Computed values

Calculations on the reaction O-H* + Si2Cl6 → O-Si(SiCl3)Cl2* + HCl (first ligand exchange; SiCl3 = trichlorosilyl) on GaAs(110), with one OH on each top Ga and one H on each top As (1.35 nm² cell) with r2SCAN+rVV10 (remark: this method missed its lab check on barriers; a lower path may exist) yield an activation barrier (from the adsorbed state) of 0.11 eV, a transition-state energy (relative to the separated reactants) of -0.45 eV, a reverse barrier (from the adsorbed products) of 0.65 eV and an overall barrier (largest rise from any state to a later one, desorption included) of 0.22 eV. With HSE06 ΔSCF on r2SCAN+rVV10 geometries, we obtain for a Cl atom (bonded to Al; one of 3 alike) of intact adsorbed AlCl3 on amorphous Si3N4 slab with 4.3 F/nm² and 4.3 NH/nm² on its surface (coverage 0.86 per nm²) (remark: its lab check passed, but had no case like this; one small patch, and a learned potential made the glass; the surface is metastable, as it has a lower form) a core-level Cl 2p3/2 binding energy (from the vacuum level of the adsorbate-free surface, calibrated to one measured line) of 203.68 eV. With PW6B95-D3(BJ)//ωB97X-D3(BJ), we obtain for the gas-phase reaction Hf(CH3O)3Cp + SiH(OSiH3)3 → Hf(Si(OSiH3)3)(CH3O)3 + CpH (second reactant: a molecular model of a hydride; surface modeled: silica) (remark: not checked against measurements; another of the model's groups binds in the highest saddle, which may lie too low) an activation enthalpy at 298 K (from separated reactants, singlet path) of 223.8 kJ/mol. Calculations on GaAs:Hg (F-43m, N_Hg = 6.9×10²⁰ cm⁻³, 3.12% of Ga sites) (periodic array of neutral dopants, at the undoped r2SCAN lattice, no spin-orbit coupling) with HSE06 on r2SCAN geometries (remark: not checked against measurements) yield a shift of the valence band edge on doping (aligned at the host's cores) of 0.166 eV, a spectral weight kept by the valence band edge of 90 %, a share of the valence band edge on Hg of 4.3 %, a shift of the conduction band edge on doping (aligned at the host's cores) of 0.041 eV, a spectral weight kept by the conduction band edge of 97 % and a share of the conduction band edge on Hg of 0.4 %. Calculations on the reaction SiH3Cl* → SiH2Cl* + H* on Si-terminated MnP-type RhSi(011) (axes b < a < c) precovered with 4.4 PF3 per nm² (1.58 nm² cell) with harmonic transition-state theory on rev-vdW-DF2 (remark: this method missed its lab check on clean surfaces' barriers; an adsorbed state may be short-lived) yield a log10 of the forward rate constant in s⁻¹ (200 °C) of 9.4, a log10 of the forward rate constant in s⁻¹ (300 °C) of 9.7 and a log10 of the forward rate constant in s⁻¹ (400 °C) of 9.8. With HSE06 on r2SCAN geometries, we obtain for Ge_P at the P core of the 30° Shockley partial dislocation in cubic boron monophosphide (F-43m) (Burgers vector 1/6⟨112⟩, line along ⟨110⟩, glide plane (111), core structure: glide set, with its core atoms paired along the line, one defect per 12.8 Å of line) (remark: the same calculation in r2SCAN missed its lab check in Si; includes the potential of a charged line, which depends on the cell) a binding energy to the dislocation (positive if they attract, charge -1) of 0.96 eV. With TASK on r2SCAN+rVV10 geometries, we obtain for a wurtzite Al0.67Sc0.33N(0001) film sandwiched between two Mo(110) electrodes under short-circuit boundary conditions (8 cation planes thick, ordered alloy with zigzag chains of the rarer cation, bcc Mo strained to fit the film, abrupt single-domain model, with Nb in place of the metal of the electrode's first plane at its top interface) (remark: not checked against measurements) a difference between the polarities in the two interfaces' mean electron barrier (polarized up minus down) of 0.17 eV. Calculations on gaseous SiH3(OEt) (name: ethoxysilane) with G0W0@ωB97X-D3(BJ)//ωB97X-D3(BJ) yield a binding energy of occupied level 1 (counted from the highest, with levels of like energy grouped) of 10.9 eV, a binding energy of occupied level 2 (counted from the highest, with levels of like energy grouped) of 11.6 eV, a binding energy of occupied level 3 (counted from the highest, with levels of like energy grouped) of 12.7 eV, a binding energy of occupied level 4 (counted from the highest, with levels of like energy grouped) of 12.7 eV, a binding energy of occupied level 5 (counted from the highest, with levels of like energy grouped) of 13.9 eV and a binding energy of occupied level 6 (counted from the highest, with levels of like energy grouped) of 14.9 eV. With RPBE//r2SCAN+rVV10, we obtain for the etch step (*O)3Si(OCH3) + HF(g) → (*O)3SiF + CH3OH(g) (HF replacing OCH3) on (101) face of α-cristobalite SiO2 carrying 4.9 OCH3 per nm² (1.63 nm² cell) (remark: not checked against measurements) an adsorption energy before reaction (negative if bound) of -0.15 eV, a reaction energy (from the separated reactants to the separated products) of -0.57 eV, a reaction energy (from the separated reactants to the adsorbed products, before desorption) of -0.46 eV and a desorption energy of the gaseous product of -0.12 eV. Calculations on gaseous Si(O)Me (name: methyloxosilicon) with binary-encounter-Bethe (BEB) theory on G0W0 levels//ωB97X-D3(BJ) (remark: this method missed its lab check) yield a peak total electron-impact ionization cross section of 8.03 Å². Calculations on cubic gallium(III) antimonide (F-43m) (in compression along [111], other stresses relaxed) with DFT (r2SCAN) yield a distance between the Ga-Sb neighbours that the load stretches most (at 10% compressive strain) of 2.645 Å, a distance between the Ga-Sb neighbours that the load stretches most (at 12% compressive strain) of 2.647 Å and a distance between the Ga-Sb neighbours that the load stretches most (at 14% compressive strain) of 2.650 Å. With rev-vdW-DF2, we obtain for an ordered monolayer of the alcohol C10H5F17O (R-OH → RO* + ½ H2, R = 1H,1H,2H,2H-perfluorodecyl) on clean cobalt (0001) surface (3.81 molecules per nm², 2 per cell) a number of gauche bonds in the tails of 0 per cell, a mean number of bonds to the surface of 3 per molecule and a mean bond length from the molecule's O to the surface's Co of 1.99 Å.